Simulation summary

ordered AlTa0.5Nb0.5O4 (Cm)
functional: PBE
mean distance from Ta to its 5 nearest neighbours: 1.961 Å
mean distance from Nb to its 5 nearest neighbours: 1.960 Å